Simulation summary

Compound & Symmetry & Case & Functional & Remark & Result \\
\hline
alpha-quartz silicon dioxide & P3$_{2}$21 & F–vacancy complex ($\mathrm{F_{O}}$–$\mathrm{V_{Si}}$), charge +1, atom: F with 1 Si at 1.58 Å, part of the defect & r²SCAN & - & F Bader charge q (ground state) -0.83 e \\
an extra F atom in amorphous Ta2N & - & in one cell, at the most stable site, with nearby atoms Ta 2.21, Ta 2.32, Ta 2.71, Ta 2.78 Å away & r²SCAN & a most stable site has a host atom moved to another place, and a lower one may have been missed; a learned potential made the glass & net Bader charge of the fluorine atom -0.81 e; approx. partial volume V_F 11.7 Å3; max. displacement u$_{max}$ of the host atoms (reached by N) 2.02 angstrom \\
wurtzite gallium(III) nitride & P6$_{3}$mc & F–F complex ($\mathrm{F_{N}}$–$\mathrm{F_{N}}$), charge +2, atom: F with 3 Ga at 2.05 to 2.15 Å and 1 F at 2.53 Å, part of the defect & r²SCAN & - & F Bader charge q (ground state) -0.80 e \\
distorted, bare (100) slab of cubic TaN & - & F atom (bonded to Ta of the surface) of reacted HF (split into F (on Ta) and H (on Ta)), θ = 0.65 nm⁻² & r2SCAN on r2SCAN+rVV10 geometries & the thin slab distorts; the surface is metastable, as it has a lower form; other products may be lower & ground-state q$_{Bader}$(F) -0.69 e; Bader charge on core-ionised F, counting the hole's positive charge 0.00 e; Bader electrons gained by the adsorbate upon core-hole creation (overestimates the charge transfer) 0.31 \\